Calculated properties

1. AgInTe2 (silver indium telluride) (I-42d): derived from HSE06 and from a study of the band edges with spin-orbit coupling (r2SCAN) calculated margin of the split-off energy over the gap that the coupling leaves -0.13 eV